DFT results

Q: What does r2SCAN+rVV10 give for Cd6HfO8 in Fm-3m?
A: The mean atomic volume is 13.6 Å3/atom.

Q: What does PBEsol give for In3Al2SbAs4 in R3m?
A: The G_Hill is 27.11 GPa, the E_VRH is 70.19 GPa, the elastic modulus C11 is 96.58 GPa, the elastic modulus C12 is 39.10 GPa, the elastic modulus C13 is 32.86 GPa and the elastic modulus C33 is 110.3 GPa.

Q: What does PBEsol give for KIrO2 in P6_3/mmc, no. 194?
A: The calculated band gap E_g is 1.62 eV.

Task: estimate the r2SCAN+D3(BJ) result for Mg3SnSe4 in I-42m (remark: doubtful).
Answer: electron band mass 0.57 m_e

Task: estimate the PET-OMat-S (machine-learned potential) result for V2Al in Cmcm, no. 63.
Answer: lowest Γ-point phonon frequency excluding acoustic modes (imaginary reported as negative) 141.5 cm^-1

Q: What does MACE-MPA-0 (machine-learned potential) give for HfW2ZrSi4 in Pm?
A: The lowest Γ-point phonon frequency excluding acoustic modes (imaginary reported as negative) is 72.02 cm^-1.

Q: What does evGW@r2SCAN give for NaAgF2 in P2_1/m, no. 11?
A: The calculated band gap E_g is 4.23 eV.

Q: What does r2SCAN+SOC give for MgCd2Sn2Te5 in I-4m2, no. 119?
A: The mean atomic volume is 38.7 Å3/atom.

Q: What does LDA give for Ga2Al2P3Sb in C2, no. 5 (pressurized to 6 GPa)?
A: The lowest Γ-point phonon frequency excluding acoustic modes (imaginary reported as negative) is 81.26 cm^-1.

Q: What does HSE06 give for K4ZnSb2 in R-3m, no. 166?
A: The calculated band gap E_g is 1.45 eV.

Task: estimate the r²SCAN result for Rb4H4TeSSe2 in Cm, no. 8 (constrained to the Cs4H4TeSSe2 lattice).
Answer: lowest Γ-point phonon frequency excluding acoustic modes (imaginary reported as negative) 30.39 cm^-1, average high-frequency dielectric constant 2.668 and orientationally averaged refractive index in the long-wavelength limit 1.633

Task: estimate the mBJ result for Na2AgP in Cmcm, no. 63.
Answer: calculated band gap E_g 1.58 eV

Task: estimate the PET-MAD-S 1.6 (machine-learned potential) result for In6AsPS4 in C2/m, no. 12 (remark: without LO-TO splitting).
Answer: maximum zone-center phonon frequency (no LO-TO splitting) 234 cm^-1

Task: estimate the PBEsol result for VTiCN in P4/nmm, no. 129.
Answer: bulk modulus B_0 305 GPa

Task: estimate the r²SCAN result for Ba2LaBiO6 in C2/m.
Answer: lattice constant a 10.71 Å, lattice parameter b 6.204 Å, lattice parameter c 6.270 Å, calculated density 6.999 g/cm3, mean nearest-neighbor separation 2.257 Å and cell angle beta (conventional cell) 125.1 degrees

Q: What does PBEsol give for LaScP2 in P4/mmm, no. 123?
A: The avg. Fermi velocity v_F is 3.973 10⁵ m/s.